First-principles data

Within DFT (r2SCAN), AuLiSb (F$\bar{4}$3m, #216) (-1.5% uniaxial strain along [110]) is found to have a V/N of 21.6 Å3/atom.